Relaxed structures from a DFT study of these cases:
- C on Si's site with added H near the interface of nitrided SiO2 on 4H-SiC(11-20)
- C on Si's site near the interface of nitrided SiO2 on 4H-SiC(11-20)

They can include metastable forms and reference structures, such as a clean host or a free molecule. Learned potentials proposed many of the starting structures, and made any amorphous part.

A periodic cell (C69H5N12O60Si106, charge -1), relaxed in r2SCAN:
252
Lattice="10.6618 0 0 0 10.0772 0 0.2082 1.0451 27.3764" pbc="T T T"
Si 2.635 0.168 0.602
C 2.723 2.128 0.561
Si 0.947 2.878 0.638
Si 8.016 0.398 0.729
Si 9.95 5.383 0.685
Si 6.198 7.812 0.718
C 6.303 9.686 0.702
Si 6.266 2.85 0.785
N 0.876 4.641 0.85
Si 4.587 5.283 0.78
Si 0.935 7.839 0.772
N 1.005 9.602 0.847
N 7.852 2.149 0.906
N 6.212 4.603 0.897
N 4.623 7.035 0.904
N 10.009 7.134 0.896
C 0.04 2.124 2.13
C 8.933 4.664 2.122
C 3.619 9.655 2.126
Si 0.075 0.235 2.173
Si 5.376 0.259 2.204
C 5.347 2.143 2.245
Si 3.582 2.741 2.206
Si 8.91 2.774 2.178
C 3.582 4.638 2.219
Si 1.818 5.269 2.205
Si 7.163 5.28 2.203
C 1.874 7.15 2.216
C 7.204 7.168 2.155
Si 3.646 7.749 2.211
Si 8.979 7.795 2.183
C 8.962 9.697 2.155
Si 2.72 0.214 3.715
Si 8.069 0.244 3.737
C 2.693 2.114 3.725
C 8.063 2.147 3.747
Si 0.918 2.748 3.725
C 0.933 4.641 3.745
Si 9.82 5.279 3.73
C 9.829 7.18 3.747
Si 6.297 7.795 3.744
C 0.939 9.683 3.737
C 6.286 9.687 3.728
Si 6.27 2.763 3.768
C 6.284 4.657 3.76
Si 4.493 5.27 3.767
C 4.516 7.171 3.765
Si 0.957 7.79 3.757
Si 0.061 0.235 5.285
Si 5.395 0.234 5.279
C 0.049 2.129 5.272
C 5.381 2.13 5.289
Si 3.599 2.746 5.28
Si 8.938 2.757 5.292
C 3.603 4.636 5.288
C 8.937 4.647 5.271
Si 1.825 5.268 5.289
Si 7.162 5.279 5.3
C 1.84 7.166 5.284
C 7.173 7.174 5.286
Si 3.62 7.791 5.297
Si 8.948 7.796 5.289
C 3.615 9.68 5.261
C 8.945 9.685 5.273
C 2.717 2.126 6.818
C 8.048 2.134 6.824
Si 0.941 2.752 6.82
Si 6.27 2.758 6.833
C 0.939 4.64 6.819
C 6.272 4.647 6.83
Si 4.493 5.27 6.833
Si 9.827 5.277 6.821
C 4.502 7.166 6.827
C 9.831 7.171 6.816
Si 0.949 7.791 6.825
Si 6.276 7.793 6.837
C 0.95 9.68 6.82
C 6.279 9.683 6.812
Si 2.726 10.309 6.82
Si 8.056 10.316 6.821
C 1.839 7.167 8.346
C 8.948 9.684 8.349
C 5.385 2.136 8.36
C 10.714 2.127 8.352
Si 3.605 2.751 8.371
Si 8.938 2.756 8.369
C 3.603 4.639 8.359
C 8.934 4.643 8.352
Si 1.827 5.272 8.364
Si 7.159 5.278 8.377
C 7.162 7.17 8.378
Si 3.618 7.786 8.376
Si 8.937 7.794 8.356
C 3.619 9.677 8.351
Si 0.064 10.312 8.371
Si 5.393 10.315 8.357
C 2.714 2.108 9.902
C 8.05 2.136 9.905
Si 0.939 2.748 9.9
Si 6.272 2.758 9.91
C 0.929 4.634 9.887
C 6.275 4.66 9.914
Si 4.492 5.268 9.91
Si 9.816 5.275 9.897
C 4.502 7.163 9.91
C 9.831 7.167 9.861
Si 0.938 7.786 9.882
Si 6.279 7.804 9.943
C 0.959 9.678 9.908
C 6.292 9.683 9.869
Si 2.739 10.293 9.911
Si 8.07 10.318 9.898
C 5.398 2.106 11.433
C 10.712 2.135 11.433
Si 3.599 2.726 11.45
C 3.599 4.597 11.408
C 8.908 4.658 11.44
Si 1.831 5.262 11.424
C 1.801 7.164 11.384
Si 8.996 7.818 11.409
C 3.629 9.661 11.449
C 8.982 9.706 11.418
Si 5.435 10.255 11.429
Si 8.924 2.761 11.458
Si 7.124 5.331 11.477
C 7.21 7.273 11.515
Si 3.588 7.745 11.47
Si 10.746 10.314 11.466
Si 9.842 5.3 12.945
C 9.909 7.183 12.925
C 6.716 7.922 12.894
C 6.43 9.551 12.919
C 2.67 2.109 13.03
C 8.031 2.135 13.029
Si 0.903 2.725 13.002
Si 6.254 2.763 12.986
C 0.924 4.623 12.966
C 6.22 4.668 13.016
Si 4.391 5.27 12.992
C 4.2 7.025 12.996
H 5.684 7.55 12.971
Si 0.995 7.775 12.979
Si 2.73 10.303 12.996
Si 8.12 10.308 12.989
C 0.97 9.676 13.068
N 7.374 7.257 14.104
N 5.241 2.053 14.235
N 10.582 2.032 14.32
N 3.451 4.55 14.332
N 9.058 9.614 14.335
Si 5.394 10.331 14.326
Si 1.851 5.354 14.424
Si 7.199 5.496 14.386
N 1.868 7.115 14.352
Si 8.974 7.857 14.386
Si 3.65 2.808 14.465
Si 8.987 2.799 14.518
C 8.958 4.71 14.519
Si 3.51 7.757 14.466
C 3.671 9.631 14.464
Si 10.63 10.356 14.55
H 3.201 10.029 15.374
O 6.372 10.05 15.574
O 0.866 5.095 15.732
O 9.606 7.128 15.729
H 8.414 2.304 15.791
O 6.465 5.108 15.781
Si 9.941 5.516 15.891
O 4.117 7.285 15.92
O 3.178 2.443 16.011
O 0.465 9.93 16.082
O 4.161 4.654 17.093
Si 5.73 5.078 17.192
Si 6.369 9.98 17.151
Si 3.351 3.291 17.394
O 9.503 5.097 17.404
Si 4.579 7.586 17.424
O 5.092 9.111 17.615
O 7.739 9.298 17.609
Si 0.522 9.993 17.707
O 6.4 1.381 17.761
O 5.772 6.563 17.823
O 0.348 1.458 18.14
O 1.915 3.56 18.064
O 6.434 3.987 18.157
O 1.942 9.484 18.297
O 4.237 2.516 18.524
O 3.369 7.345 18.475
O 10.07 9.146 18.553
Si 5.851 2.572 18.671
Si 0.938 2.676 18.998
Si 9.863 5.052 18.971
Si 8.521 9.279 19.007
O 0.42 6.079 19.312
Si 2.723 8.532 19.349
O 10.332 3.574 19.434
O 7.89 8.036 19.825
O 8.616 5.5 19.92
O 8.279 10.595 19.937
O 3.937 9.324 20.066
O 6.351 2.369 20.184
O 1.798 2.17 20.273
O 1.769 7.94 20.524
Si 0.653 6.804 20.743
Si 8.431 6.869 20.782
Si 7.217 1.229 20.937
O 9.896 7.405 21.258
O 6.141 10.186 21.438
Si 4.562 9.8 21.467
Si 2.341 1.844 21.74
O 3.738 1.054 21.843
O 1.039 5.718 21.893
O 7.462 6.63 22.045
O 8.06 1.972 22.112
O 1.172 0.978 22.468
O 4.32 8.605 22.534
O 2.638 3.176 22.622
O 9.687 4.119 22.645
O 7.004 4.222 22.948
Si 8.33 3.281 23.034
Si 0.185 5.163 23.157
Si 6.838 5.799 23.299
O 5.302 6.313 23.558
Si 4.945 7.894 23.837
O 10.177 6.369 23.972
O 6.402 8.535 24.057
Si 1.023 10.847 24.064
Si 2.314 3.398 24.192
O 1.209 4.557 24.245
O 10.136 10.718 24.435
O 1.914 9.594 24.518
O 8.59 2.788 24.564
O 7.688 5.988 24.676
O 1.642 2.066 24.815
O 7.562 10.526 25.015
O 3.604 3.743 25.086
Si 9.099 6.661 25.119
O 4.01 8.229 25.128
O 8.891 8.262 25.053
Si 8.898 1.335 25.193
Si 7.436 8.937 25.203
Si 2.852 9.177 25.768
Si 4.043 3.99 26.621
O 9.54 6.12 26.579
O 6.908 8.398 26.624
O 3.395 10.495 26.61
O 9.172 1.318 26.779
O 5.596 3.472 26.828
H 0.415 3.615 26.777
O 4.114 5.619 26.842
O 1.887 8.37 26.788
H 5.971 11.076 27.189

A periodic cell (C69H5N12O60Si106, charge -1), relaxed in r2SCAN:
252
Lattice="10.6618 0 0 0 10.0772 0 0.2082 1.0451 27.3764" pbc="T T T"
Si 2.63 0.173 0.605
C 2.718 2.136 0.564
Si 0.942 2.888 0.644
Si 8.009 0.408 0.734
Si 9.944 5.391 0.692
Si 6.193 7.822 0.721
C 6.296 9.697 0.704
Si 6.262 2.861 0.792
Si 4.581 5.293 0.786
Si 0.928 7.846 0.78
N 7.848 2.159 0.912
N 6.206 4.614 0.903
N 0.87 4.65 0.857
N 4.616 7.046 0.906
N 10.001 7.143 0.903
N 0.998 9.61 0.851
C 0.034 2.135 2.136
C 8.926 4.676 2.13
C 3.611 9.667 2.13
Si 0.069 0.246 2.178
Si 5.369 0.271 2.207
C 5.341 2.155 2.25
Si 3.576 2.753 2.211
Si 8.904 2.785 2.186
C 3.575 4.65 2.224
Si 1.811 5.28 2.213
Si 7.156 5.293 2.21
C 1.866 7.162 2.226
C 7.197 7.18 2.16
Si 3.639 7.761 2.215
Si 8.971 7.807 2.192
C 8.955 9.709 2.16
Si 2.711 0.228 3.719
Si 8.061 0.257 3.745
C 2.685 2.128 3.729
Si 0.91 2.761 3.732
Si 9.812 5.293 3.741
Si 6.289 7.809 3.747
C 0.929 9.696 3.743
C 6.277 9.701 3.731
C 8.056 2.161 3.756
Si 6.263 2.778 3.774
C 0.926 4.654 3.754
C 6.277 4.672 3.767
Si 4.486 5.284 3.772
C 4.507 7.185 3.768
C 9.82 7.194 3.758
Si 0.947 7.803 3.765
Si 0.05 0.25 5.292
Si 5.386 0.25 5.281
C 0.041 2.144 5.279
C 5.373 2.147 5.294
Si 3.591 2.762 5.285
Si 8.929 2.773 5.302
C 3.595 4.652 5.294
C 8.929 4.663 5.283
Si 1.817 5.284 5.297
Si 7.154 5.297 5.308
C 1.829 7.182 5.293
C 7.162 7.191 5.286
Si 3.609 7.808 5.298
Si 8.936 7.81 5.303
C 3.604 9.697 5.264
C 8.935 9.7 5.284
C 2.707 2.144 6.821
C 8.04 2.15 6.836
Si 0.931 2.768 6.828
Si 6.262 2.779 6.838
C 0.931 4.657 6.829
C 6.267 4.667 6.84
Si 4.487 5.291 6.838
Si 9.819 5.294 6.836
C 4.488 7.187 6.827
C 9.819 7.187 6.837
Si 0.933 7.808 6.834
Si 6.268 7.811 6.841
C 0.937 9.697 6.828
C 6.266 9.702 6.811
Si 2.712 10.328 6.821
Si 8.044 10.331 6.833
C 10.707 2.145 8.364
C 5.374 2.159 8.36
Si 3.597 2.774 8.37
Si 8.93 2.772 8.383
C 3.598 4.657 8.363
C 8.931 4.66 8.371
Si 1.821 5.291 8.371
Si 7.155 5.313 8.388
C 1.814 7.185 8.359
C 7.146 7.198 8.374
Si 3.597 7.81 8.368
Si 8.915 7.807 8.384
C 3.599 9.704 8.356
C 8.937 9.698 8.366
Si 5.382 10.34 8.352
Si 10.709 10.326 8.38
C 8.043 2.147 9.92
C 2.706 2.155 9.912
Si 0.928 2.767 9.913
Si 6.264 2.786 9.909
C 0.935 4.655 9.905
C 6.28 4.68 9.927
Si 4.499 5.3 9.898
Si 9.813 5.285 9.923
C 4.489 7.179 9.872
C 9.79 7.178 9.927
Si 0.93 7.801 9.911
C 0.934 9.694 9.921
C 6.28 9.722 9.855
Si 2.71 10.334 9.911
Si 8.048 10.328 9.91
Si 6.238 7.848 9.969
C 10.704 2.133 11.45
C 5.384 2.155 11.418
C 3.641 4.679 11.443
Si 1.854 5.29 11.429
C 1.863 7.19 11.396
Si 3.697 7.843 11.43
C 3.592 9.729 11.439
Si 5.395 10.288 11.397
Si 8.912 2.744 11.48
Si 3.609 2.782 11.456
C 8.917 4.653 11.469
Si 7.137 5.343 11.5
C 7.077 7.264 11.536
Si 8.913 7.804 11.492
C 8.943 9.689 11.453
Si 10.716 10.306 11.485
C 5.927 8.072 12.319
C 4.687 7.258 12.933
C 6.27 9.563 12.88
C 2.681 2.148 13.036
Si 0.909 2.721 13.012
Si 6.262 2.756 12.975
C 0.96 4.623 12.976
Si 4.556 5.34 12.988
Si 9.869 5.276 12.972
C 9.915 7.16 12.985
Si 1.035 7.775 12.958
Si 8.046 10.218 13.021
Si 2.713 10.341 12.992
C 8.014 2.077 13.056
C 6.307 4.657 13.06
C 0.966 9.666 13.078
N 5.248 2.086 14.238
N 2.118 7.075 14.185
N 10.599 1.979 14.325
N 3.564 4.624 14.298
H 6.703 7.553 14.25
Si 5.365 10.386 14.314
Si 3.686 2.862 14.445
Si 1.955 5.351 14.389
Si 3.688 7.82 14.412
N 9.035 9.54 14.373
Si 9.014 2.721 14.543
Si 7.299 5.303 14.544
Si 9.036 7.776 14.513
C 3.662 9.675 14.461
C 9.06 4.621 14.571
N 7.486 7.022 14.616
Si 10.618 10.307 14.555
H 3.171 10.012 15.383
O 6.357 10.054 15.55
O 1.024 5.094 15.729
H 8.447 2.228 15.818
O 6.485 4.745 15.842
O 9.87 7.079 15.768
Si 10.088 5.452 15.916
O 4.269 7.332 15.866
O 3.166 2.519 15.976
O 0.471 9.884 16.083
Si 6.436 9.998 17.128
O 4.165 4.664 17.159
Si 5.759 4.993 17.241
Si 3.346 3.294 17.398
O 9.617 5 17.408
Si 4.699 7.572 17.396
O 5.207 9.088 17.646
O 7.83 9.345 17.565
O 6.442 1.401 17.737
O 5.887 6.523 17.734
Si 0.561 9.942 17.708
O 0.403 1.407 18.148
O 1.916 3.54 18.086
O 6.395 3.976 18.323
O 1.991 9.416 18.263
O 3.478 7.32 18.434
O 4.224 2.445 18.482
O 10.118 9.108 18.578
Si 5.829 2.515 18.705
Si 0.97 2.625 19.022
Si 9.918 4.985 18.988
Si 8.559 9.255 18.993
O 0.476 6.009 19.318
Si 2.79 8.481 19.318
O 10.356 3.506 19.477
O 7.913 7.989 19.767
O 8.656 5.463 19.9
O 8.287 10.546 19.951
O 3.977 9.288 20.063
O 6.284 2.243 20.218
O 1.847 2.121 20.282
O 1.831 7.878 20.484
Si 0.693 6.77 20.732
Si 8.461 6.841 20.749
Si 7.22 1.157 20.962
O 9.928 7.387 21.214
Si 4.583 9.746 21.482
O 6.173 10.097 21.487
Si 2.375 1.804 21.757
O 3.767 1.006 21.858
O 1.06 5.704 21.905
O 7.491 6.612 22.018
O 8.067 1.947 22.105
O 1.192 0.954 22.481
O 4.308 8.554 22.541
O 2.671 3.14 22.632
O 9.696 4.106 22.635
O 7.018 4.207 22.921
Si 8.34 3.262 23.02
Si 0.194 5.145 23.159
Si 6.86 5.785 23.277
O 5.323 6.29 23.549
Si 4.947 7.863 23.849
O 10.194 6.354 23.975
O 6.397 8.518 24.067
Si 1.036 10.829 24.078
Si 2.33 3.376 24.197
O 1.213 4.524 24.24
O 10.147 10.711 24.448
O 1.921 9.571 24.529
O 8.595 2.777 24.552
O 7.706 5.969 24.656
O 1.663 2.045 24.826
O 8.891 8.249 25.045
O 7.57 10.515 25.004
O 3.611 3.744 25.092
Si 9.108 6.65 25.116
O 4.012 8.205 25.142
Si 8.901 1.329 25.194
Si 7.438 8.928 25.204
Si 2.857 9.161 25.782
Si 4.042 3.997 26.628
O 9.539 6.123 26.583
O 6.914 8.404 26.632
O 3.394 10.486 26.618
O 9.162 1.325 26.78
O 5.596 3.481 26.835
H 0.41 3.624 26.782
O 4.11 5.627 26.847
O 1.884 8.366 26.802
H 5.965 11.087 27.19

A periodic cell (C69H5N12O60Si106, net moment 1 μB), relaxed in r2SCAN:
252
Lattice="10.6618 0 0 0 10.0772 0 0.2082 1.0451 27.3764" pbc="T T T"
Si 2.635 0.169 0.599
C 2.724 2.129 0.562
Si 0.949 2.878 0.635
Si 8.018 0.398 0.726
Si 9.951 5.383 0.682
Si 6.198 7.813 0.716
C 6.305 9.686 0.703
Si 6.268 2.85 0.783
Si 4.588 5.284 0.779
Si 0.936 7.839 0.77
N 7.853 2.149 0.908
N 0.876 4.641 0.852
N 6.212 4.603 0.9
N 4.624 7.035 0.909
N 10.01 7.134 0.9
N 1.006 9.603 0.851
C 0.042 2.124 2.132
C 8.934 4.664 2.124
C 3.62 9.656 2.128
Si 0.076 0.236 2.17
Si 5.377 0.26 2.201
C 5.348 2.143 2.246
Si 3.583 2.741 2.203
Si 8.912 2.774 2.175
C 3.583 4.638 2.221
Si 1.819 5.27 2.203
Si 7.165 5.281 2.201
C 1.875 7.15 2.22
C 7.205 7.168 2.159
Si 3.646 7.75 2.21
Si 8.98 7.796 2.182
C 8.963 9.697 2.156
Si 2.721 0.214 3.711
Si 8.07 0.244 3.734
C 2.695 2.114 3.727
C 8.064 2.147 3.749
Si 0.919 2.748 3.721
C 0.934 4.641 3.748
Si 9.821 5.279 3.727
Si 6.298 7.795 3.741
C 0.94 9.682 3.739
C 6.287 9.687 3.73
Si 6.272 2.763 3.765
C 6.285 4.657 3.763
Si 4.494 5.27 3.764
C 4.517 7.171 3.769
C 9.83 7.18 3.751
Si 0.958 7.79 3.755
Si 0.062 0.234 5.281
Si 5.396 0.234 5.274
C 0.051 2.128 5.274
C 5.383 2.13 5.291
Si 3.6 2.745 5.276
Si 8.939 2.757 5.288
C 3.604 4.635 5.292
C 8.938 4.646 5.274
Si 1.826 5.268 5.285
Si 7.163 5.279 5.296
C 1.841 7.165 5.288
C 7.174 7.173 5.29
Si 3.621 7.791 5.294
Si 8.949 7.796 5.287
C 3.616 9.68 5.264
C 8.947 9.684 5.276
C 2.718 2.126 6.821
C 8.049 2.133 6.826
Si 0.941 2.751 6.816
Si 6.271 2.758 6.827
C 0.939 4.639 6.822
C 6.273 4.646 6.833
Si 4.494 5.269 6.83
Si 9.827 5.275 6.816
C 4.504 7.165 6.834
C 9.833 7.169 6.822
Si 0.95 7.79 6.822
Si 6.279 7.794 6.833
C 0.951 9.679 6.824
C 6.28 9.682 6.814
Si 2.726 10.309 6.814
Si 8.057 10.316 6.815
Si 5.392 10.317 8.348
C 5.384 2.136 8.361
C 10.714 2.125 8.355
Si 3.605 2.75 8.366
Si 8.938 2.754 8.363
C 3.603 4.639 8.364
C 8.934 4.641 8.355
Si 1.826 5.27 8.359
Si 7.16 5.276 8.371
C 1.84 7.165 8.353
C 7.166 7.169 8.386
Si 3.618 7.788 8.37
Si 8.942 7.794 8.356
C 3.619 9.678 8.355
C 8.949 9.682 8.352
Si 0.065 10.31 8.367
C 2.713 2.112 9.907
C 8.047 2.135 9.906
Si 0.935 2.744 9.897
Si 6.271 2.754 9.903
C 0.927 4.631 9.889
C 6.271 4.659 9.916
Si 4.489 5.267 9.905
Si 9.814 5.271 9.894
C 4.504 7.165 9.919
C 9.836 7.164 9.875
Si 0.947 7.784 9.883
Si 6.278 7.811 9.929
C 0.96 9.674 9.915
C 6.291 9.685 9.868
Si 2.737 10.297 9.904
Si 8.07 10.319 9.891
C 5.395 2.103 11.434
C 10.708 2.13 11.435
C 3.595 4.606 11.421
C 8.905 4.655 11.444
Si 1.817 5.247 11.421
C 1.816 7.155 11.402
Si 3.58 7.768 11.442
Si 9 7.819 11.414
C 8.977 9.703 11.419
Si 5.431 10.255 11.418
Si 3.593 2.722 11.452
Si 8.92 2.754 11.455
Si 7.127 5.315 11.469
C 7.183 7.269 11.526
C 3.625 9.664 11.453
Si 10.743 10.312 11.465
Si 9.837 5.293 12.948
C 9.902 7.179 12.938
C 6.877 7.982 12.862
C 6.414 9.513 12.912
C 2.666 2.108 13.036
C 8.022 2.129 13.03
Si 0.893 2.716 13.004
Si 6.25 2.749 12.983
C 0.916 4.613 12.969
C 6.218 4.663 13.012
Si 4.407 5.232 12.996
C 4.321 7.073 13.015
H 5.361 7.416 12.993
Si 0.992 7.776 12.973
Si 2.723 10.305 13.001
Si 8.12 10.301 12.987
C 0.965 9.672 13.074
N 7.337 7.27 14.07
N 5.241 2.042 14.235
N 10.574 2.028 14.324
N 3.451 4.555 14.323
N 1.933 7.082 14.287
N 9.049 9.615 14.338
Si 5.396 10.323 14.336
Si 1.842 5.334 14.424
Si 7.197 5.482 14.379
Si 8.963 7.867 14.393
Si 3.649 2.8 14.471
Si 8.978 2.79 14.525
C 8.95 4.707 14.52
Si 3.518 7.776 14.507
C 3.666 9.634 14.471
Si 10.626 10.354 14.564
H 3.207 10.036 15.386
O 6.376 10.023 15.569
O 0.856 5.124 15.729
O 9.575 7.127 15.731
H 8.401 2.3 15.796
O 6.451 5.148 15.771
Si 9.924 5.516 15.904
O 4.137 7.289 15.931
O 3.176 2.456 16.01
O 0.464 9.916 16.081
O 4.163 4.66 17.082
Si 5.731 5.084 17.197
Si 6.38 9.98 17.155
Si 3.354 3.299 17.404
O 9.494 5.093 17.408
Si 4.589 7.591 17.451
O 5.098 9.116 17.617
O 7.75 9.302 17.607
O 6.403 1.393 17.728
Si 0.526 9.991 17.717
O 5.78 6.564 17.835
O 0.36 1.461 18.124
O 1.915 3.565 18.062
O 6.446 3.984 18.134
O 1.949 9.477 18.29
O 4.248 2.521 18.518
O 3.367 7.344 18.476
O 10.074 9.144 18.554
Si 5.863 2.571 18.663
Si 0.94 2.675 19
Si 9.857 5.048 18.982
Si 8.525 9.275 19.015
O 0.414 6.075 19.311
O 10.325 3.566 19.425
Si 2.721 8.531 19.358
O 7.886 8.028 19.816
O 8.606 5.495 19.921
O 8.283 10.593 19.936
O 3.94 9.316 20.066
O 6.366 2.365 20.169
O 1.8 2.168 20.269
O 1.761 7.938 20.521
Si 0.647 6.801 20.747
Si 8.423 6.866 20.786
Si 7.222 1.227 20.94
O 9.888 7.405 21.253
O 6.143 10.185 21.429
Si 4.563 9.799 21.47
Si 2.342 1.844 21.741
O 3.742 1.057 21.83
O 1.033 5.714 21.892
O 7.453 6.63 22.045
O 8.06 1.973 22.113
O 1.175 0.974 22.466
O 4.319 8.607 22.536
O 2.638 3.176 22.62
O 9.686 4.118 22.644
O 7.002 4.221 22.947
Si 8.329 3.282 23.038
Si 0.183 5.16 23.161
Si 6.833 5.797 23.303
O 5.297 6.312 23.56
Si 4.945 7.893 23.84
O 10.175 6.367 23.971
O 6.401 8.535 24.058
Si 1.022 10.845 24.063
Si 2.315 3.397 24.191
O 1.208 4.556 24.246
O 10.134 10.719 24.432
O 1.912 9.591 24.519
O 8.588 2.788 24.567
O 7.686 5.987 24.677
O 1.644 2.064 24.813
O 7.562 10.526 25.021
O 3.604 3.743 25.086
Si 9.097 6.66 25.118
O 4.011 8.229 25.132
O 8.892 8.261 25.055
Si 8.898 1.335 25.193
Si 7.436 8.936 25.203
Si 2.851 9.176 25.767
Si 4.045 3.991 26.618
O 9.539 6.12 26.58
O 6.909 8.396 26.626
O 3.394 10.493 26.612
O 9.176 1.318 26.78
O 5.598 3.472 26.83
H 0.413 3.613 26.777
O 4.114 5.619 26.845
O 1.889 8.369 26.791
H 5.972 11.077 27.189
